{"compound": "Co₂RuNi", "space_group": "P6̄m2", "method": "MACE-MPA-0 (machine-learned potential)", "remark": "not the ground state", "arithmetic mean of the Voigt and Reuss shear moduli [GPa]": 108.8, "E_VRH [GPa]": 279.0, "elastic constant C11 [GPa]": 382.9, "elastic constant C12 [GPa]": 160.9, "elastic constant C13 [GPa]": 118.1, "elastic constant C33 [GPa]": 371.2}